Computed values

| compound | symmetry | case | functional | IP [eV] |
|---|---|---|---|---|
| Ga2AlPAs2 | I-4m2 | (100) surface, 4.0 Å film | PBE+D3 | 5.41 |